DFT results

Hf4GaGe7 (space group I-4m2)
functional: r2SCAN meta-GGA
interband ε2 (0.5 eV): 45
interband ε2 (0.75 eV): 42
interband ε2 (1 eV): 39
interband ε2 (1.25 eV): 36
interband ε2 (1.5 eV): 33
interband ε2 (2 eV): 28

Mg6Ag5Al (space group Immm)
functional: r2SCAN meta-GGA
interband ε2 (3 eV): 4.9
interband ε2 (5 eV): 1.9